{"formula": "CaMgTe2", "sg": "R-3m", "xc": "r2SCAN + SOC", "σa/τ (undoped, 900 K) [×10¹⁸ per Ω m s]": 4.3e-05, "σc/τ (undoped, 900 K) [×10¹⁸ per Ω m s]": 6.4e-05}
{"formula": "monoclinic Ag₂BaS₂Se₂Si", "sg": "#5", "xc": "r2SCAN + SOC", "undoped electrical conductivity over relaxation time at 600 K [×10¹⁸ per Ω m s]": 7.9e-05, "undoped electrical conductivity over relaxation time at 900 K [×10¹⁸ per Ω m s]": 0.0046}
{"formula": "tetragonal CrCu₂S₄", "sg": "#121", "xc": "HSE06 + SOC", "undoped electrical conductivity over relaxation time at 600 K [×10¹⁸ per Ω m s]": 0.00017, "undoped electrical conductivity over relaxation time at 900 K [×10¹⁸ per Ω m s]": 0.013}
{"formula": "tetragonal Cd₄S₂SeTe", "sg": "#121", "xc": "r2SCAN + SOC", "remark": "The undoped crystal's own electrons and holes change the coefficient by 10 μV/K or more up to 10¹⁸ per cm³ at 900 K, and the second set's often at heavier doping and lower temperature too. Those values hang on the gap, and on giving electrons and holes the same relaxation time. r2SCAN usually makes a gap too narrow. HSE06 gives these bands a gap of 1.44 eV", "undoped electrical conductivity over relaxation time at 600 K [×10¹⁸ per Ω m s]": 0.00019, "undoped electrical conductivity over relaxation time at 900 K [×10¹⁸ per Ω m s]": 0.010}
{"formula": "tetragonal Bi₂BrO₄Pr", "sg": "#123", "xc": "r2SCAN + SOC", "σa/τ (undoped, 900 K) [×10¹⁸ per Ω m s]": 0.0012, "σc/τ (undoped, 900 K) [×10¹⁸ per Ω m s]": 0.00054}
{"formula": "orthorhombic Ca₃Si₂Sr", "sg": "#26", "xc": "HSE06 + SOC", "undoped electrical conductivity over relaxation time at 600 K [×10¹⁸ per Ω m s]": 0.0020, "undoped electrical conductivity over relaxation time at 900 K [×10¹⁸ per Ω m s]": 0.051}
{"formula": "trigonal MoSe₂Te₄W₂", "sg": "#156", "xc": "r2SCAN + SOC", "remark": "The undoped crystal's own electrons and holes change the coefficient by 10 μV/K or more up to 10¹⁸ per cm³ at 300 K, up to 10¹⁹ at 600 K and up to 10²⁰ at 900 K, and the second set's often at heavier doping and lower temperature too. Those values, of which some even have their sign reversed, hang on the gap, and on giving electrons and holes the same relaxation time. r2SCAN usually makes a gap too narrow. HSE06 gives these bands a gap of 0.38 eV", "σa/τ (undoped, 300 K) [×10¹⁸ per Ω m s]": 0.050, "σa/τ (undoped, 600 K) [×10¹⁸ per Ω m s]": 0.78, "σa/τ (undoped, 900 K) [×10¹⁸ per Ω m s]": 2.3}
{"formula": "tetragonal Ca₄In₂N", "sg": "#141", "xc": "r2SCAN + SOC", "remark": "The undoped crystal's own electrons and holes change the coefficient by 10 μV/K or more up to 10²⁰ per cm³ at 300 K, up to 10²¹ at 600 K and up to 10²¹ at 900 K, and the second set's often at heavier doping and lower temperature too. Those values hang on the overlap, and on giving electrons and holes the same relaxation time. r2SCAN can close a real gap. HSE06 gives these bands no gap", "undoped electrical conductivity over relaxation time at room temperature [×10¹⁸ per Ω m s]": 130, "undoped electrical conductivity over relaxation time at 600 K [×10¹⁸ per Ω m s]": 130, "undoped electrical conductivity over relaxation time at 900 K [×10¹⁸ per Ω m s]": 130}
{"formula": "orthorhombic Ag₂GeSeTe₂", "sg": "#36", "xc": "HSE06 + SOC", "σc/τ (undoped, 300 K) [×10¹⁸ per Ω m s]": 0.00013, "σc/τ (undoped, 600 K) [×10¹⁸ per Ω m s]": 0.052, "σc/τ (undoped, 900 K) [×10¹⁸ per Ω m s]": 0.40}
{"formula": "trigonal Ba₃STe₂", "sg": "#164", "xc": "r2SCAN + SOC", "undoped electrical conductivity over relaxation time at 900 K [×10¹⁸ per Ω m s]": 0.00022}
{"formula": "triclinic OSe₃Te", "sg": "#1", "xc": "HSE06 + SOC", "undoped electrical conductivity over relaxation time at 900 K [×10¹⁸ per Ω m s]": 4.8e-05}
{"formula": "Pt5GaP", "sg": "P4/mmm", "xc": "HSE06 + SOC", "σa/τ (undoped, 300 K) [×10¹⁸ per Ω m s]": 140, "σa/τ (undoped, 600 K) [×10¹⁸ per Ω m s]": 150, "σa/τ (undoped, 900 K) [×10¹⁸ per Ω m s]": 150, "σc/τ (undoped, 300 K) [×10¹⁸ per Ω m s]": 230, "σc/τ (undoped, 600 K) [×10¹⁸ per Ω m s]": 230, "σc/τ (undoped, 900 K) [×10¹⁸ per Ω m s]": 230}
{"formula": "tetragonal CdHg₃S₄", "sg": "#121", "xc": "r2SCAN + SOC", "remark": "The undoped crystal's own electrons and holes change the coefficient by 10 μV/K or more up to 10¹⁸ per cm³ at 300 K, up to 10¹⁹ at 600 K and up to 10²⁰ at 900 K, and the second set's often at heavier doping and lower temperature too. Those values, of which some even have their sign reversed, hang on the gap, and on giving electrons and holes the same relaxation time. r2SCAN usually makes a gap too narrow. HSE06 gives these bands a gap of 0.82 eV", "undoped electrical conductivity over relaxation time at room temperature [×10¹⁸ per Ω m s]": 0.035, "undoped electrical conductivity over relaxation time at 600 K [×10¹⁸ per Ω m s]": 0.50, "undoped electrical conductivity over relaxation time at 900 K [×10¹⁸ per Ω m s]": 1.5}
{"formula": "α-As₂Te₃", "xc": "HSE06 + SOC", "smallest principal value of intrinsic σ/τ at room temperature [×10¹⁸ per Ω m s]": 3.4e-06, "smallest principal value of intrinsic σ/τ at 600 K [×10¹⁸ per Ω m s]": 0.0083, "smallest principal value of intrinsic σ/τ at 900 K [×10¹⁸ per Ω m s]": 0.15}
{"formula": "kesterite Cu₂GeTe₄Zn", "xc": "r2SCAN + SOC", "remark": "The undoped crystal's own electrons and holes change the coefficient by 10 μV/K or more up to 10²⁰ per cm³ at 300 K, up to 10²⁰ at 600 K and up to 10²⁰ at 900 K, and the second set's often at heavier doping and lower temperature too. Those values, of which some even have their sign reversed, hang on the overlap, and on giving electrons and holes the same relaxation time. r2SCAN can close a real gap. HSE06 gives these bands a gap of 0.37 eV", "undoped electrical conductivity over relaxation time at room temperature [×10¹⁸ per Ω m s]": 3.7, "undoped electrical conductivity over relaxation time at 600 K [×10¹⁸ per Ω m s]": 6.0, "undoped electrical conductivity over relaxation time at 900 K [×10¹⁸ per Ω m s]": 9.1}
{"formula": "orthorhombic K₂P₂Si", "sg": "#72", "xc": "r2SCAN + SOC", "undoped electrical conductivity over relaxation time at 900 K [×10¹⁸ per Ω m s]": 0.00081}